Computed values

Formula	Space group	Case	Method	Remark	Magnetic moment on the Li atom [μ_B]	V_rel [Å³]	Shortest Li-N interatomic distance [Å]
TaN	P6̄m2, hexagonal	lithium in an interstitial position (Liᵢ)	r2SCAN	a structure wasn't relaxed in its final electronic state	0	5.7	1.74